First-principles data

We ran r2SCAN-D4//ωB97X-D3(BJ) on gaseous Mn(OH)(hfac)⁻ (quintet, anion of: (hexafluoroacetylacetonato)(hydroxo)manganese) and found that its electronic energy at spin multiplicity 7 referenced to multiplicity 5 is 0.24 eV.